ωB97X-D3(BJ) predicts that gaseous TaCl4(NC4H8) (name: tetrachloro(pyrrolidino)tantalum) has a vibrational zero-point energy of 3.426 eV. ωB97X-D3(BJ) predicts that gaseous ZnEt2(NH3)⁺ (doublet, cation of: amminediethylzinc) has a vibrational zero-point energy of 4.526 eV. ωB97X-D3(BJ) gives gaseous Si(SiH3)3 (name: tris(silyl)silicon) a vibrational zero-point energy of 2.080 eV. ωB97X-D3(BJ) predicts that gaseous Mo(dmae)2⁺ (quartet, cation of: bis(2-dimethylaminoethoxo)molybdenum) has a vibrational zero-point energy of 8.012 eV. ωB97X-D3(BJ) predicts that gaseous TeOF2 (name: difluorooxotellurium) has a vibrational zero-point energy of 0.188 eV. ωB97X-D3(BJ) gives gaseous SnMe2F2⁻ (doublet, anion of: difluorodimethyltin) a vibrational zero-point energy of 2.009 eV. ωB97X-D3(BJ) predicts that gaseous SiF4(thf)⁺ (doublet, in loosely held pieces, cation of: tetrafluoro(tetrahydrofuran)silicon) has a vibrational zero-point energy of 3.483 eV. ωB97X-D3(BJ) predicts that gaseous MoOCl4⁻ (doublet, anion of: tetrachlorooxomolybdenum) has a vibrational zero-point energy of 0.233 eV, a lowest harmonic vibrational wavenumber of 41 1/cm and a highest harmonic vibrational frequency of 1117 1/cm. ωB97X-D3(BJ) predicts that gaseous GaCl2(PH3)⁻ (singlet, in loosely held pieces, anion of: dichloro(phosphine)gallium) has a vibrational zero-point energy of 0.749 eV, a lowest harmonic vibrational wavenumber of 46 1/cm and a highest harmonic vibrational frequency of 2519 1/cm. ωB97X-D3(BJ) gives gaseous Zn(EtCp) (name: (ethylcyclopentadienyl)zinc) a vibrational zero-point energy of 3.817 eV. ωB97X-D3(BJ) predicts that gaseous MoPhF5 (name: pentafluoro(phenyl)molybdenum) has a vibrational zero-point energy of 2.833 eV. ωB97X-D3(BJ) gives gaseous RhBr3⁻ (quartet, anion of: rhodium tribromide) (remark: a ground state's spin is unsure) a vibrational zero-point energy of 0.052 eV. ωB97X-D3(BJ) predicts that gaseous MoCp2Br⁻ (singlet, anion of: bromobis(cyclopentadienyl)molybdenum) has a vibrational zero-point energy of 4.618 eV. ωB97X-D3(BJ) predicts that gaseous BrCl⁻ (doublet, anion of: bromine monochloride) has a vibrational zero-point energy of 0.013 eV and a harmonic frequency ωe of 212 1/cm. ωB97X-D3(BJ) predicts that gaseous MgCl(SH)⁻ (doublet, anion of: chloro(sulfanyl)magnesium) has a vibrational zero-point energy of 0.263 eV. ωB97X-D3(BJ) gives gaseous TiCl4(CO)⁻ (doublet, anion of: carbonyltetrachlorotitanium) a vibrational zero-point energy of 0.325 eV, a lowest harmonic vibrational wavenumber of 27 1/cm and a highest harmonic vibrational frequency of 2238 1/cm.